Computed values

DFT (r2SCAN) predicts that ordered Ga0.5Al0.5As0.75Sb0.25 (space group P3m1) has a C13 of 28.85 GPa, a C33 of 150.7 GPa, a C44 of 33.58 GPa, a polycrystalline Poisson's ratio ν (Hill average) of 0.246, a Vickers hardness H_V from an empirical formula of 6.273 GPa and an isotropic aggregate V_P of 5.169 km s⁻¹.
DFT (r2SCAN) gives Fe2NiB3 (space group R32) (on the lattice of Fe2RuB3) a C13 of 162.2 GPa, a C33 of 274.9 GPa, a C44 of 162.2 GPa, a largest local spin magnetic moment μ_spin of 1.391 Bohr magnetons, a polycrystalline Poisson's ratio ν (Hill average) of 0.314 and an isotropic aggregate V_P of 6.544 km s⁻¹.
DFT (r2SCAN) predicts that Ag2CoNiAl4 (space group P4mm) has a C13 of 111.2 GPa, a C33 of 149.7 GPa, a C44 of 71.85 GPa, a largest local spin magnetic moment μ_spin of 0.843 Bohr magnetons, a polycrystalline Poisson's ratio ν (Hill average) of 0.308 and an isotropic aggregate V_P of 5.635 km s⁻¹.
DFT (r2SCAN) predicts that WAu2 (space group P6/mmm) has a C13 of 117.9 GPa, a C33 of 523.7 GPa, a C44 of 33.58 GPa, a polycrystalline Poisson's ratio ν (Hill average) of 0.376, an isotropic aggregate V_P of 4.014 km s⁻¹ and a polycrystalline shear wave velocity of 1.791 km s⁻¹.
DFT (r2SCAN) gives Mn5Rh (space group P4/mmm) a C13 of 84.16 GPa, a C33 of 101.4 GPa, a C44 of 85.44 GPa, a largest local spin magnetic moment μ_spin of 4.005 Bohr magnetons, a polycrystalline Poisson's ratio ν (Hill average) of 0.288 and an isotropic aggregate V_P of 4.799 km s⁻¹.
rVV10 predicts that ordered PbCd0.5Zn0.5OS (space group P3m1) has a C13 of 47.81 GPa, a C33 of 93.59 GPa, a C44 of 21.73 GPa and a polycrystalline Poisson's ratio ν (Hill average) of 0.341.
rev-vdW-DF2 gives Pb2GeI6 (space group R-3m) a C13 of 9.12 GPa, a C33 of 20.06 GPa, a C44 of 6.84 GPa and a polycrystalline Poisson's ratio ν (Hill average) of 0.280.
DFT-PBEsol predicts that SrPb2Te3 (space group P-3m1) has a C13 of 32.92 GPa, a C33 of 60.58 GPa, a C44 of 38.32 GPa, a median optical excitation energy of 2.825 eV, a polycrystalline Poisson's ratio ν (Hill average) of 0.262 and an isotropic aggregate V_P of 3.201 km s⁻¹.
DFT-PBEsol gives ordered Zn0.25Cd0.75Te0.25Se0.75 (space group R3m) a C13 of 36.41 GPa, a C33 of 84.33 GPa, a C44 of 14.90 GPa, a polycrystalline Poisson's ratio ν (Hill average) of 0.352, an isotropic aggregate V_P of 3.618 km s⁻¹ and a polycrystalline shear wave velocity of 1.729 km s⁻¹.
hybrid DFT (HSE06) gives MoFeIr2 (space group P4/mmm) a C13 of 231.5 GPa, a C33 of 606.6 GPa, a C44 of 263.6 GPa, a polycrystalline Poisson's ratio ν (Hill average) of 0.230, an isotropic aggregate V_P of 6.255 km s⁻¹ and a polycrystalline shear wave velocity of 3.702 km s⁻¹.
DFT-PBEsol predicts that Ti2BiAs (space group R-3m) (on the lattice of Zr2BiAs) has a C13 of 25.21 GPa, a C33 of 84.05 GPa, a C44 of 29.47 GPa, a polycrystalline Poisson's ratio ν (Hill average) of 0.265, an isotropic aggregate V_P of 3.446 km s⁻¹ and a polycrystalline shear wave velocity of 1.948 km s⁻¹.
DFT (r2SCAN) gives In2GaAl2As5 (space group I-4m2) a C13 of 50.58 GPa, a C33 of 102.0 GPa, a C44 of 48.14 GPa, a polycrystalline Poisson's ratio ν (Hill average) of 0.265, a Vickers hardness H_V from an empirical formula of 5.717 GPa and an isotropic aggregate V_P of 4.943 km s⁻¹.
hybrid DFT (HSE06) gives Nb2Mn (space group I4/mmm) a C13 of 142.5 GPa, a C33 of 338.9 GPa, a C44 of 99.49 GPa, a polycrystalline Poisson's ratio ν (Hill average) of 0.300, an isotropic aggregate V_P of 6.333 km s⁻¹ and a polycrystalline shear wave velocity of 3.384 km s⁻¹.
DFT-PBEsol predicts that V2CoNi2Si4 (space group P3m1) has a C13 of 133.4 GPa, a C33 of 267.2 GPa, a C44 of 88.60 GPa, a largest local spin magnetic moment μ_spin of 0.537 Bohr magnetons, a polycrystalline Poisson's ratio ν (Hill average) of 0.333 and an isotropic aggregate V_P of 7.012 km s⁻¹.
HSE06+D3(BJ) predicts that niobium(IV) sulfide (space group R-3m) has a C13 of 14.46 GPa, a C33 of 79.07 GPa, a C44 of 9.73 GPa and a polycrystalline Poisson's ratio ν (Hill average) of 0.279.
DFT-PBEsol predicts that CsSrSb (space group P6_3/mmc) has a C13 of 13.96 GPa, a C33 of 35.75 GPa, a C44 of 22.24 GPa, a polycrystalline Poisson's ratio ν (Hill average) of 0.209, an isotropic aggregate V_P of 3.122 km s⁻¹ and a polycrystalline shear wave velocity of 1.894 km s⁻¹.